{"compound": "w-CoO(0001) with a bridging OH density of 5.7 × 10¹⁴ cm⁻² (Co native oxide model)", "system": "reaction O-[C6H11]* + HfCl4 → O-HfCl3* + [C6H11]Cl* at a full inhibitor layer of 3-hexyne (bound by hexyne + H* → C6H11*; 2.8 per nm²), less one molecule per cell,, lateral cell area: 1.40 nm²", "method": "r2SCAN+rVV10", "remark": "an unconfirmed saddle", "Bader charge of the reacting O atom at the transition state [e]": -1.13, "Bader charge of the reacting C atom at the transition state [e]": 0.16, "Bader charge of the reacting Hf atom at the transition state [e]": 2.51, "Bader charge of the reacting Cl atom at the transition state [e]": -0.32}
{"compound": "clean W(110)", "system": "reaction [C4H9S]* + MoO2Br2 → Br* + [C4H9S]MoO2Br* at a full inhibitor layer of butanethiol (bound by BuSH → C4H9S* + ½ H2; 6.1 per nm²), less one molecule per cell,, surface cell area 1.48 nm², p = 10 Pa", "method": "transition-state theory on rev-vdW-DF2//r2SCAN+rVV10", "remark": "not checked against measurements; from a constrained structure, not a true saddle; the adsorbed precursor is ionized, so this holds only at about one per cell; the reference layer relaxed to a lower form; the top may be a constrained point on the way into the layer; with estimated vibrations", "log10 of the net rate per site in s⁻¹ at 250 °C, ignoring competing reactions": -1.0, "log10 of the net rate per site in s⁻¹ at 400 °C, ignoring competing reactions": -1.0, "log10 of the net rate per site in s⁻¹ at 550 °C, ignoring competing reactions": -1.0}
{"compound": "TiN (100), bare", "system": "reaction C12H28NSi* → CH3* + C11H25NSi* at a full inhibitor layer of (dimethylamino)dimethyl(octyl)silane (bound by SiMe2(nOct)(NMe2) → SiC12H28N* + ½ H2; 1.1 per nm²), lateral cell area: 1.78 nm²", "method": "transition-state theory on rev-vdW-DF2//r2SCAN+rVV10", "remark": "r2SCAN+rVV10 missed its lab check on layers' densities and losses; a higher saddle may lie on the way; the saddle may be that of another motion; with estimated vibrations", "Arrhenius activation energy for the forward reaction (250 °C) [eV]": 1.95, "log10 of the forward rate constant in s⁻¹ at 250 °C": -5.8, "log10(forward TOF / s⁻¹) at 250 °C, without the back reaction": -5.8}
{"compound": "amorphous SiO2 with a methylated surface, used as a model of SiOCH, having 2.8 Si-CH3 and 1.4 OH per square nanometer", "system": "reaction Co(CO)3(NO) → Co(CO)2(NO)* + CO at a full inhibitor layer of (dimethylamino)trimethylsilane (bound by SiMe3(NMe2) + H* → SiC3H9* + C2H7N; 0.7 per nm²), lateral cell area: 1.45 nm²", "method": "r2SCAN+rVV10", "remark": "not checked against measurements; from a constrained structure, not a true saddle; one patch of a glass that a learned potential made; the slab may have a lower form", "apparent activation energy relative to the separated reactants [eV]": 1.05, "activation barrier from the adsorbed state [eV]": 1.60, "ΔE_TS, inhibited minus uninhibited surface, each at its best site [eV]": 0.03}
{"compound": "Si0.5Ge0.5(100)-(2×1):Cl (1 Cl per dimer atom)", "system": "reaction SiH3Cl → SiH3* + Cl* (opening one of the surface's Si-Ge bonds), surface cell area 1.22 nm², p = 10 Pa", "method": "transition-state theory on optB88-vdW//r2SCAN+rVV10", "remark": "r2SCAN+rVV10 missed its lab check on sticking probabilities; a lower path may exist; one random arrangement of the alloy; the product can fall back, so it assumes a further step that takes 1 s; with estimated vibrations", "log10 of the net rate per site in s⁻¹ at 150 °C, ignoring competing reactions": -24.9, "log10 of the net rate per site in s⁻¹ at 250 °C, ignoring competing reactions": -22.6, "log10 of the net rate per site in s⁻¹ at 350 °C, ignoring competing reactions": -21.0, "log10 of the net rate per site in s⁻¹ at 450 °C, ignoring competing reactions": -19.9}
{"compound": "amorphous HfO2 with 6.7 OH/nm²", "system": "HfCl4 adsorbed on a full inhibitor layer of 1,2,4-triazole (bound by triazole + OH* → C2H2N3* + H2O; 4.2 per nm²), less one molecule per cell,, surface cell area 1.19 nm², p = 10 Pa", "method": "transition-state theory on optB88-vdW//r2SCAN+rVV10", "remark": "not checked against measurements; one patch of a glass that a learned potential made; the adsorbed precursor has a lower state, perhaps behind a barrier; with estimated vibrations", "log10 of the equilibrium fractional coverage by the intact molecule at 250 °C, ignoring reactions": -0.3}
{"compound": "Ge(100)-(2×1), with one H on each dimer atom", "system": "reaction Ge-H* + MoO2Cl2 → Ge-MoO2Cl* + HCl, 1.28 nm² cell, gas at 10 Pa", "method": "transition-state theory on r2SCAN+rVV10", "remark": "this method missed its lab check on sticking probabilities; with estimated vibrations", "lg(A/s⁻¹) for the forward reaction of the adsorbed reactant, T = 250 °C": 12.8, "log10 of the rate constant from the adsorbed state in s⁻¹ at 250 °C": 2.6}
{"compound": "clean Cu(111)", "system": "reaction Ru(EtCp)2 → Ru(EtCp)* + EtCp* (Ru(EtCp)2 = bis(ethylcyclopentadienyl)ruthenium) at a full inhibitor layer of 1,2,4-triazole (bound by triazole → C2H2N3* + ½ H2; 5.4 per nm²), lateral cell area: 1.48 nm²", "method": "rev-vdW-DF2//r2SCAN+rVV10", "remark": "not checked against measurements; a lower path may exist; from a constrained structure, not a true saddle; the inhibitors move aside, over an unknown barrier", "apparent activation energy relative to the separated reactants [eV]": 5.25, "activation barrier from the adsorbed state [eV]": 6.03}
{"compound": "bare TaN(100), cubic phase, distorted", "system": "MoOF4 adsorbed, lateral cell area: 1.54 nm²", "method": "r2SCAN+rVV10", "remark": "a structure isn't fully relaxed; the ideal slab's distortion is peculiar to this cell", "shortest adsorbate–surface O–Ta distance (O of the adsorbate, Ta of the surface) [Å]": 1.90, "shortest adsorbate–surface F–Ta distance (F of the adsorbate, Ta of the surface) [Å]": 2.04, "shortest adsorbate–surface Mo–N distance (Mo of the adsorbate, N of the surface) [Å]": 2.14, "relative lengthening of the molecule's most elongated Mo-F bond upon adsorption [%]": 20, "adsorbate net charge from Bader analysis [e]": -1.96}
{"compound": "Mo(110)-(2×1)-O (0.5 ML, threefold hollow sites)", "system": "MoO2Cl2 adsorbed, lateral cell area: 1.12 nm²", "method": "r2SCAN+rVV10", "remark": "not checked against measurements; a bond of the adsorbed molecule is much longer than in the gas", "molecular adsorption energy (negative if bound) [eV]": -2.54}
{"compound": "Ru(0001) surface with a full monolayer of hydrogen adsorbed at fcc sites", "system": "reaction HfCp(NMe2)3 → Hf(C5H5)(NMe2)2* + NMe2* (HfCp(NMe2)3 = (cyclopentadienyl)tris(dimethylamido)hafnium), lateral cell area: 1.01 nm²", "method": "r2SCAN+rVV10", "remark": "this method missed its lab check on barriers; an approximate top, which may be no true saddle; crowded by its periodic images", "apparent activation energy relative to the separated reactants [eV]": 0.44}
{"compound": "amorphous Si3N4 with surface densities of 4.3 NH2 and 4.3 NH per nm²", "system": "reaction Ru(acac)2(CO)2 → RuC12H14O6* (in which the surface's Si-N bond parts; Ru(acac)2(CO)2 = bis(acetylacetonato)dicarbonylruthenium), lateral cell area: 2.33 nm²", "method": "optB88-vdW//r2SCAN+rVV10", "remark": "r2SCAN+rVV10 missed its lab check on barriers; its edge-sharing tetrahedra may be unusually reactive; one patch of a glass that a learned potential made; the slab has a lower form", "activation barrier from the adsorbed state [eV]": 1.39, "apparent activation energy relative to the separated reactants [eV]": 0.18}
{"compound": "amorphous TiO2 with 4.1 OH per nm², carrying the product of O-H* + MoOCl4 → O-MoOCl3* + HCl", "system": "H2 adsorbed, 1.46 nm² cell", "method": "HSE06-D3(BJ)//r2SCAN+rVV10", "remark": "not checked against measurements; one patch of a glass that a learned potential made", "molecular adsorption energy (negative if bound) [eV]": -0.08}
{"compound": "AlN(0001), with NH2 on three in four of the top Al atoms and NH3 on the rest, carrying the product of N-H* + Ru(EtCp)(NC4H4) → N-Ru(EtCp)* + pyrrole", "system": "reaction Ru(EtCp)* + H2 → RuH* + EtCpH, surface cell area 1.00 nm², p = 10 Pa", "method": "transition-state theory on rev-vdW-DF2//r2SCAN+rVV10", "remark": "not checked against measurements; a higher saddle may lie on the way; the polar slab has an unscreened field; the precursor's own reaction is doubtful; the product can fall back, so it assumes a further step that takes 1 s; with estimated vibrations", "log10 of the net rate per site in s⁻¹ at 150 °C, ignoring competing reactions": -24.7, "log10 of the net rate per site in s⁻¹ at 250 °C, ignoring competing reactions": -22.0, "log10 of the net rate per site in s⁻¹ at 350 °C, ignoring competing reactions": -17.8, "log10 of the net rate per site in s⁻¹ at 450 °C, ignoring competing reactions": -14.4}
{"compound": "bare TiSi2(001) in the C54 phase", "system": "(1-ethyl-1,4-cyclohexadiene)(ethylbenzene)ruthenium adsorbed, lateral cell area: 1.57 nm²", "method": "RPBE//r2SCAN+rVV10", "remark": "not checked against measurements; the adsorbed molecule has a nearly broken bond; the slab has a lower form", "molecular adsorption energy (negative if bound) [eV]": -1.37}
{"compound": "hydroxylated rutile SnO2(110), with 4.7 terminal OH and 4.7 bridging OH per nm²", "system": "reaction O-H* + Hf(NMe2)4 → O-Hf(NMe2)3* + HNMe2 (Hf(NMe2)4 = tetrakis(dimethylamido)hafnium) at a full inhibitor layer of (dimethylamino)trimethylsilane (bound by SiMe3(NMe2) + H* → SiC3H9* + C2H7N; 2.3 per nm²), 1.29 nm² cell, gas at 10 Pa", "method": "transition-state theory on rev-vdW-DF2//r2SCAN+rVV10", "remark": "not checked against measurements; a product has no bond to the surface, and might desorb; a surface atom is drawn up, over an unknown barrier; from a constrained structure, not a true saddle; may be too low, as electrons probably enter the slab's coarsely sampled conduction band; sensitive to the slab's thickness; with estimated vibrations", "log10 of the net rate per site in s⁻¹ at 250 °C, ignoring competing reactions": -26.0, "log10 of the net rate per site in s⁻¹ at 350 °C, ignoring competing reactions": -22.7}